First-principles data

Q: What does PET-MAD-S 1.6 (machine-learned potential) give for a neutral vacant Se site (site 1 of 4) in SnW3S4Se4 [Pm] (vs. pure elements, 24 atoms/cell) (remark: doubtful: it includes the strain energy of another functional's geometry)?
A: The E_form is 0.84 eV.

Q: What does PBEsol give for the (11-20) surface of AgCuF6 [R-3] (10.5 Å film)?
A: The γ_surf is 0.48 J m-2.

Task: estimate the PBEsol result for VZrSb [I4/mmm] (remark: without LO-TO splitting).
Answer: top zone-centre optical mode 293 cm^-1

Q: What does r2SCAN give for Rh2SrSiAs [I4mm]?
A: The volume is 18.5 Å^3/atom.

Q: What does r²SCAN+SOC give for AlAg6Mg5 [C2/m]?
A: The density of states within about 0.4 eV of the Fermi energy is 0.254 states/eV per atom.

Q: What does r2SCAN give for TaHf2Si2 [P4/mbm]?
A: The formation energy is -0.84 eV per atom.

Q: What does PET-MAD-S 1.6 (machine-learned potential) give for the (110) surface plane of InAgPtSc [F-43m] (film 7.0 angstroms in thickness)?
A: The γ_surf is 1.12 J m-2.

Task: estimate the MACE-MPA-0 (machine-learned potential) result for Cu2RhTi2Al [I4/mmm] (remark: doubtful: the cell and its end members may not have kept one structure).
Answer: ΔH_mix relative to Cu2RhAl3 (P4/mmm) and Cu2RhTi3 (P4/mmm) -77.82 meV atom⁻¹